Computed values

Formula & Symmetry & Case & Functional & Remark & Spin-up minus spin-down electron count in the atom's Voronoi cell [electrons] & N_s↑ − N_s↓ in the atom's PAW sphere [electrons] & l = 1 component of the spin population in the atom's PAW sphere [electrons] & d-orbital spin population in the atom's PAW sphere [electrons] \\
\hline
monoclinic HfO2 & P21/c & C on O's site next to Nb on Hf's site, charge 0, spin 1/2, on the O site with 4 Hf at a mean 2.20 Å, about C1 symmetry, nucleus: Hf with 6 O at 2.03 to 2.25 Å and 1 C at 2.37 Å, 2.37 Å from the atom with the most spin & DFT-HSE06 & this charge is never the stable one & 0.067 & 0.002 & 0.007 & 0.049 \\